Computed values

K₃YLu₂Te₆ (C2/m)
functional: DFT-r2SCAN
formation energy per atom: -1.62 eV atom⁻¹

ScAl₂CNO (R3̄m), uniaxially strained by -1.5% along [112̄0]
functional: DFT-r2SCAN
softest optical mode frequency at q = 0 (negative if unstable): 114.8 cm^-1

SrCa2Ga4 (Immm), +1.2% biaxial strain in the (001) plane
functional: PET-OMAD-S (machine-learned potential)
average volume per atom: 25.7 Å³/atom

Hf₂NiIr (Fm3̄m)
functional: DFT-PBEsol
average volume per atom: 16.4 Å³/atom

MgCdTe₂ (Pmn2₁)
functional: DFT-PBEsol
formation energy per atom: -0.60 eV atom⁻¹

yttrium sesquiselenide (C2/m)
functional: MGGAC
calculated bandgap: 2.07 eV

Al3NPAs (Imm2), -0.5% uniaxial strain along [010]
functional: PET-OMat-S (machine-learned potential)
mean phonon thermal conductivity κ_ph at a temperature of 300 K: 21.75 W m⁻¹ K⁻¹
direction-averaged lattice contribution to the thermal conductivity at 300 K with every element isotopically pure: 21.75 W m⁻¹ K⁻¹

Ta2Mn2Ir3Rh (Fmmm)
functional: DFT-HSE06
density of states N(E) averaged over approximately E_F ± 0.2 eV: 0.289 states/eV per atom
DOS spin polarization near E_F: -69.50 %
maximum local spin moment: 4.127 μ_B

TaNi₂Al₃ (P4/mmm)
functional: DFT-r2SCAN
average volume per atom: 13.3 Å³/atom

CaTlInBr₃Cl (Cm)
functional: DFT-r2SCAN
average high-frequency dielectric constant: 3.691
long-wavelength refractive index n_∞ averaged over polarisation directions: 1.921

Ca₃YLu₂Rh₆ (Cmmm)
functional: r²SCAN+rVV10
average volume per atom: 19.1 Å³/atom

CGe₂Si₅ (R3m)
functional: DFT-HSE06
calculated bandgap: 0.00 eV